Calculated properties

compound & symmetry & case & method & remark & result \\
\hline
NaCuS & P63/mmc & - & DFT-r2SCAN & - & average electron effective mass 0.16 m0 \\
SrLaIr & Cmcm & on the lattice of SrLaCo & DFT-r2SCAN & without LO-TO splitting & highest-frequency Γ mode without LO–TO splitting 117 1/cm \\
Al$_{3}$Co$_{2}$Cu & No. 123 & - & WC & - & E$_{f}$ -0.48 eV atom⁻¹ \\
AuPd & No. 51 & - & LAK & - & density of states N(E) averaged over approximately E$_{F}$ ± 0.2 eV 0.564 states/eV per atom; average band velocity magnitude at E$_{F}$ 4.534 10⁵ m/s \\